DFT results

* Pt₃PdLi₄H₄ (space group P4/mmm, No. 123): vdW-DF-cx magnetic moment 0.00 Bohr magnetons per atom
* TiHf₂Sb (space group I4/mcm, No. 140): r2SCAN (remark: the magnetic order is undecided) magnetic moment 0.07 Bohr magnetons per atom